{"compound": "TaIr2Ge2", "space_group": "Pnnm", "system": "Mössbauer hyperfine parameters of 193Ir", "method": "r²SCAN", "mean isomer shift δ with respect to metallic iridium [mm/s]": -0.01}
{"compound": "La3Mg7Ir4", "space_group": "C2/m", "system": "Mössbauer hyperfine parameters of 193Ir", "method": "r²SCAN", "mean isomer shift δ with respect to metallic iridium [mm/s]": 1.80}
{"compound": "Eu2Ir3Ga9", "space_group": "Cmcm", "system": "Mössbauer hyperfine parameters of 193Ir", "method": "r²SCAN", "mean isomer shift δ with respect to metallic iridium [mm/s]": -0.24}
{"compound": "Sr2Ir5B4", "space_group": "Fmmm", "system": "Mössbauer hyperfine parameters of 193Ir", "method": "r²SCAN", "mean isomer shift δ with respect to metallic iridium [mm/s]": 0.25}
{"compound": "WCrIr6", "space_group": "P4/mmm", "system": "193Ir Mössbauer spectrum", "method": "r²SCAN", "mean isomer shift δ with respect to metallic iridium [mm/s]": 0.51}
{"compound": "CrRh3Ir2", "space_group": "P2_1/m", "system": "Mössbauer hyperfine parameters of 193Ir", "method": "r²SCAN", "mean isomer shift δ with respect to metallic iridium [mm/s]": 0.81}
{"compound": "FeNiIr2", "space_group": "I-4m2", "system": "Mössbauer hyperfine parameters of 193Ir", "method": "r²SCAN", "mean isomer shift δ with respect to metallic iridium [mm/s]": 0.60}
{"compound": "YIr4Ga6", "space_group": "P-6m2", "system": "Mössbauer hyperfine parameters of 193Ir", "method": "r²SCAN", "mean isomer shift δ with respect to metallic iridium [mm/s]": 0.52}
{"compound": "Hf2NiIr3Si4", "space_group": "P-4m2", "system": "Mössbauer hyperfine parameters of 193Ir", "method": "r²SCAN", "mean isomer shift δ with respect to metallic iridium [mm/s]": 0.89}
{"compound": "Sc4Ir3Ag", "space_group": "R-3m", "system": "Mössbauer hyperfine parameters of 193Ir", "method": "r²SCAN", "mean isomer shift δ with respect to metallic iridium [mm/s]": 1.55}
{"compound": "Ru3Ir7", "space_group": "C2/m", "system": "193Ir Mössbauer spectrum", "method": "r²SCAN", "mean isomer shift δ with respect to metallic iridium [mm/s]": 0.46}
{"compound": "ZrTa2Ir9", "space_group": "P4/mmm", "system": "193Ir Mössbauer spectrum", "method": "r²SCAN", "mean isomer shift δ with respect to metallic iridium [mm/s]": 0.53}
{"compound": "YIr3Si2", "space_group": "Imma", "system": "Mössbauer hyperfine parameters of 193Ir", "method": "r²SCAN", "mean isomer shift δ with respect to metallic iridium [mm/s]": -0.32}
{"compound": "ZrTa4Ir5", "space_group": "P4/mmm", "system": "Mössbauer hyperfine parameters of 193Ir", "method": "r²SCAN", "mean isomer shift δ with respect to metallic iridium [mm/s]": 0.96}
{"compound": "Hf2Rh3Ir3", "space_group": "Pmmm", "system": "Mössbauer hyperfine parameters of 193Ir", "method": "r²SCAN", "mean isomer shift δ with respect to metallic iridium [mm/s]": 0.81}
{"compound": "Mo5NiIr4", "space_group": "P4/mmm", "system": "Mössbauer hyperfine parameters of 193Ir", "method": "r²SCAN", "mean isomer shift δ with respect to metallic iridium [mm/s]": 1.03}
{"compound": "Ir11Zn6B6", "space_group": "Pmmm", "system": "Mössbauer hyperfine parameters of 193Ir", "method": "r²SCAN", "mean isomer shift δ with respect to metallic iridium [mm/s]": -0.79}
{"compound": "Y4Ir7Ge6", "space_group": "Im-3m", "system": "Mössbauer hyperfine parameters of 193Ir", "method": "r²SCAN", "mean isomer shift δ with respect to metallic iridium [mm/s]": -0.20}
{"compound": "Sr2Ir3In5", "space_group": "Cmc2_1", "system": "Mössbauer hyperfine parameters of 193Ir", "method": "r²SCAN", "mean isomer shift δ with respect to metallic iridium [mm/s]": 0.34}
{"compound": "Ba2Ir3CuSb4", "space_group": "P-4m2", "system": "193Ir Mössbauer spectrum", "method": "r²SCAN", "mean isomer shift δ with respect to metallic iridium [mm/s]": -0.34}
{"compound": "LaIr6Si4", "space_group": "P-6m2", "system": "Mössbauer hyperfine parameters of 193Ir", "method": "r²SCAN", "mean isomer shift δ with respect to metallic iridium [mm/s]": -0.56}
{"compound": "Ti2Rh3Ir3", "space_group": "Pmmm", "system": "Mössbauer hyperfine parameters of 193Ir", "method": "r²SCAN", "mean isomer shift δ with respect to metallic iridium [mm/s]": 1.02}
{"compound": "LaIrO5", "space_group": "P-1", "system": "Mössbauer hyperfine parameters of 193Ir", "method": "r²SCAN", "mean isomer shift δ with respect to metallic iridium [mm/s]": 1.37}
{"compound": "La8Ir4Pt", "space_group": "C2/m", "system": "Mössbauer hyperfine parameters of 193Ir", "method": "r²SCAN", "mean isomer shift δ with respect to metallic iridium [mm/s]": 3.53}
{"compound": "V2CrIr2CuAl2", "space_group": "P-4m2", "system": "Mössbauer hyperfine parameters of 193Ir", "method": "r²SCAN", "mean isomer shift δ with respect to metallic iridium [mm/s]": 1.15}
{"compound": "FeRh3Ir12", "space_group": "P4/mmm", "system": "Mössbauer hyperfine parameters of 193Ir", "method": "r²SCAN", "mean isomer shift δ with respect to metallic iridium [mm/s]": 0.27}
{"compound": "Zr5Ir6In", "space_group": "Immm", "system": "Mössbauer hyperfine parameters of 193Ir", "method": "r²SCAN", "mean isomer shift δ with respect to metallic iridium [mm/s]": 0.86}
{"compound": "Y2Ir4ZnSn3", "space_group": "P-4m2", "system": "Mössbauer hyperfine parameters of 193Ir", "method": "r²SCAN", "mean isomer shift δ with respect to metallic iridium [mm/s]": -0.15}
{"compound": "CrCoIr2", "space_group": "Amm2", "system": "Mössbauer hyperfine parameters of 193Ir", "method": "r²SCAN", "mean isomer shift δ with respect to metallic iridium [mm/s]": 0.93}
{"compound": "MnRhIr2", "space_group": "I-4m2", "system": "Mössbauer hyperfine parameters of 193Ir", "method": "r²SCAN", "mean isomer shift δ with respect to metallic iridium [mm/s]": 0.54}
{"compound": "VIrGa", "space_group": "P-62m", "system": "Mössbauer hyperfine parameters of 193Ir", "method": "r²SCAN", "mean isomer shift δ with respect to metallic iridium [mm/s]": 0.56}
{"compound": "CaIr2", "space_group": "P6_3/mmc", "system": "Mössbauer hyperfine parameters of 193Ir", "method": "r²SCAN", "mean isomer shift δ with respect to metallic iridium [mm/s]": 1.25}